First-principles data

formula & case & theory & remark & result \\
\hline
Sb substituting for Si at the (114)[1-10] symmetric tilt grain boundary in C11b WSi2 & substituting for Si 3.1 Å from the boundary plane, one solute atom per 0.82 nm² & DFT (r2SCAN) & not checked against measurements & segregation energy from a substitutional site in bulk WSi2 (negative if bound) -0.26 eV \\
As substituting for Si at the coincidence interface of tetragonal WSi$_2$(110) with Ta-terminated WC-type TaN(0001) & one solute atom per 0.71 nm², matched at 4:9 surface cells, rotated by 0.2°, TaN strained by 3.1% and 2.3% & DFT (r2SCAN) & not checked against measurements; an idealized interface, with no sites tried inside the TaN & segregation energy from a substitutional site in bulk WSi2 (negative if bound) (most stable site) -0.43 eV \\